Computed values

1. Ag2La4HgSn (space group Pmmm, No. 47): r2SCAN unit-cell parameter a 3.803 angstrom, b 7.749 angstrom, lattice constant c 7.883 angstrom
2. Cu3Sn (space group P63/mmc), Hf substituting for Sn, 1 in 6: r2SCAN unit-cell parameter a 5.514 angstrom, lattice constant c 4.266 angstrom, doped-site bond distance d_avg, averaged over the 12 nearest neighbours 2.746 angstrom, ΔV_atom/V_atom 0.035 %